First-principles data

SevenNet-l3i5 (machine-learned potential) run on TiAu2Cu in P4mm finished: lowest zone-centre optic mode frequency (negative when imaginary) = 63.65 cm-1